According to r2SCAN with HSE06 band edges, the point defect S_N in triclinic Sr2CrN3 (P-1) (site 2i at 0.13 0.35 0.74, in the growth that favours it most) has a defect formation energy at mid-gap of 2.16 eV.